Calculated properties

HSE gives cubic Cr2P in Fm-3m a total magnetic moment per atom of 2.12 μB per atom.

rMS-RPBEl gives orthorhombic ScTiAu2 in Pmm2 (1/1 superlattice) a total magnetic moment per atom of 0.38 μB per atom.

GGA-PBEsol gives orthorhombic SrIrO3 in Cmcm a total magnetic moment per atom of 0.02 μB per atom.

r²SCAN predicts that trigonal Cr3Fe3N2 in P321 (1/1 superlattice) has a total magnetic moment per atom of 1.86 μB per atom.

r²SCAN gives RuNiPt4 in Amm2 a total magnetic moment per atom of 0.64 μB per atom.

GGA-PBEsol gives cubic CrCu2In in Fm-3m a total magnetic moment per atom of 0.83 μB per atom.

r²SCAN predicts that cubic VMoMnGe in F-43m (remark: not the ground state; doubtful) has a total magnetic moment per atom of 0.50 μB per atom.

r²SCAN gives Pt2Co3Cu3 in R-3m (2 + 2 superlattice) a total magnetic moment per atom of 0.80 μB per atom.